First-principles data

gaseous MoCl3(NCMe)2 (name: bis(acetonitrile)trichloromolybdenum) was studied in ωB97X-D3(BJ), where its N-Mo-N angle equals 180 degrees.
Within ωB97X-D3(BJ), gaseous Mo(NtBu)2Cl2⁻ (doublet, anion of: bis(tert-butylimido)dichloromolybdenum) is found to have a N-Mo-N angle of 113 degrees.